Calculated properties

Crystal	Space group	System	Theory	Remark	Result
barium scandium tungsten oxide Ba3Sc2WO9	P-3m1, No. 164	(01-11) facet	G₀W₀@r2SCAN, with the vacuum from r2SCAN	from the mean of two faces 2.1 eV apart; about 1.2 eV more on a face of like energy	G0W0 electron affinity of the most stable surface 1.55 eV; ionisation potential of the most stable crystal face from one-shot GW 5.93 eV
CaAs2O6	P-31m, No. 162	(10-11) facet	band alignment in G0W0 (on r2SCAN's bands)	-	G0W0 electron affinity of the most stable surface 3.10 eV